Computed values

cubic SrAcAlTiO6 (space group F-43m, #216) by r2SCAN meta-GGA => bulk modulus B 195 GPa
tetragonal Ba8ZrTi7O24 (space group I4mm, #107) by r2SCAN (on a learned potential's structures, which DFT didn't relax again where its forces were small, with any size correction from that potential's own relaxations) => interstitial Cu migration barrier along the lowest-energy path 0.68 eV
rhombohedral Ni21Pd7B (space group R-3, #148) by r2SCAN meta-GGA => ΔEf 0.02 eV atom⁻¹
orthorhombic Ca2BiMnO6 (space group Cmc2_1, #36) by HSE06 hybrid DFT (remark: the magnetic order is undecided) => net magnetization 0.20 μ_B/atom
triclinic Tl8Mo3O20(SeO4) (space group P1, #1) by r2SCAN meta-GGA => crystallographic density Dx 8.33 g cm⁻³, formation energy ΔEcp relative to the most competing phases 16 meV per atom, cohesive energy per atom 4.09 eV atom⁻¹
rock salt yttrium monosulphide, (001) slab by r2SCAN meta-GGA => γ_surf 0.65 J/m2
trigonal Nb4C3Bi2 (space group P-3m1, #164), (0001) slab by r2SCAN+rVV10 => work function 3.87 eV
Sc5N4 (space group R-3m), (0001) surface by r2SCAN meta-GGA => γ_surf 1.71 J/m2
rhombohedral Pb5O6 (space group R3c, #161) by r2SCAN meta-GGA => ΔEf -1.01 eV atom⁻¹
hexagonal LaAu5 (space group P6/mmm, #191) by r2SCAN meta-GGA => bulk modulus B 121 GPa
Ba16SrV7I48 (space group P-1) by r2SCAN+U+rVV10 => crystallographic density Dx 5.05 g cm⁻³, formation energy ΔEcp relative to the most competing phases 12 meV per atom
triclinic CaSm4CdNi2O12 (space group P-1, #2) by the study of doping limits (r2SCAN, against HSE06's band edges) => n-type doping limit (E_CBM − EF) 0.69 eV